compound & case & theory & remark & result \\
\hline
O vacancy near the interface of HfO$_2$ on SiO$_2$ on Si(110) & Si(110)/a-SiO$_2$ interface 1, upper Si face, 1.9 Å inside the SiO$_2$, site with 2 nearest-neighbor Si & HSE & one site in one model; one charge is only metastable; a nearby site is lower; a lower state of another sort isn't counted; this method missed its lab check & ε(+1/0) − E$_{VBM}$, Si -0.84 eV; trap depth below the Si conduction band, +1/0 transition 1.96 eV; ε(+1/0) − E$_{VBM}$, a-SiO$_2$ 2.77 eV; (+1/0) charge transition level below the CBM of amorphous SiO$_2$ 4.71 eV; ε(+1/0) − E$_{VBM}$, a-HfO$_2$ 2.02 eV; (+1/0) charge transition level below the CBM of amorphous HfO$_2$ 3.54 eV \\
substitutional P_Si near the interface of HfO$_2$ with an Si(001) substrate & 0.4 Å deep in Si, interface 1, top HfO$_2$/Si(001) interface & HISS & one site in one model; one charge is only metastable; includes a wider rearrangement of the stack; the same calculation in HSE06 missed its lab check & ε(+1/0) − E$_{VBM}$, Si 2.22 eV \\
silicon vacancy close to the Si(111)/SiO$_2$ interface & 7.8 Å into the Si from interface 2, at a site bonded to 4 Si & r²SCAN & one site in one model; a nearby site is lower; a lower state of another sort isn't counted; the same calculation in HSE06 missed its lab check & ε(0/-1) − E$_{VBM}$, Si 0.58 eV; ε(-1/-2) − E$_{VBM}$, Si 0.76 eV \\
an N vacancy with added 2 H near the interface of Si3N4 on Si(001) & 0.3 Å into the amorphous Si3N4 from interface 1 & HSE & one site in one model; this method missed its lab check & ε(+1/-1) − E$_{VBM}$, Si 1.04 eV \\
O vacancy near the interface of Hf$_{0.5}$Zr$_{0.5}$O$_2$ on SiO$_2$ on Si(001) & 0.9 Å into a-SiO$_2$ from interface 2 (first SiO$_2$-Hf$_{0.5}$Zr$_{0.5}$O$_2$ interface), site bonded to 1 Si and 1 Zr & r²SCAN & one site in one model; one charge is only metastable; the same calculation in HSE06 missed its lab check & ε(+1/0) − E$_{VBM}$, Si -0.21 eV \\